Calculated properties

wurtzite AlN(0001) film sandwiched between two Cu(111) electrodes under short-circuit boundary conditions, 8 cation planes thick, fcc Cu strained to fit the film, abrupt single-domain model, at the interface that the polarization points away from
functional: r²SCAN+rVV10
remark: not checked against measurements
areal density of contacts from the film's N to the electrode's Cu: 16.0 per nm²
shortest length of contacts from the film's N to the electrode's Cu: 1.97 Å
mean length of contacts from the film's N to the electrode's Cu: 2.11 Å
areal density of contacts from the film's Al to the electrode's Cu: 24.0 per nm²
shortest length of contacts from the film's Al to the electrode's Cu: 2.62 Å
mean length of contacts from the film's Al to the electrode's Cu: 2.82 Å